Task: estimate the r2SCAN result for CaMg2AgAu4 [R-3m].
Answer: calcium electric field gradient (Vzz) -0.66 ×10²¹ V/m², calcium electric field gradient (EFG) asymmetry parameter 0.00, abs(CQ) for Ca 0.650 MHz, highest ν_NQR(Ca) 0.139 MHz, magnesium electric field gradient (Vzz) 1.57 ×10²¹ V/m² and magnesium electric field gradient (EFG) asymmetry parameter 0.00